TaSbO5 [Amm2, #38] by PBE → E_f -1.9 eV/atom
La2Cu2ZnSn [Pc] by PBEsol → E_f -0.4 eV/atom
Cs2HfCl3I3 [R3m, #160] by PBEsol → E_f -1.8 eV/atom
Gd2ZnPtO6 [P2_1/c, #14] by PBE+U → E_f -2.6 eV/atom
Cd2AsCl [R-3m, #166] by r2SCAN → E_f -0.5 eV/atom
ordered BaSi1.5Ge0.5 [C222, #21] by r2SCAN (remark: doubtful: it includes the strain energy of another functional's geometry) → E_f -0.4 eV/atom
Al8P3As2Sb3 [P3m1] by PET-MAD-S 1.6 (machine-learned potential) → E_f -0.5 eV/atom
Ba2ZrTiO6 [P4/mmm, #123] by r²SCAN+rVV10 (remark: doubtful: it includes the strain energy of another functional's geometry) → E_f -3.6 eV/atom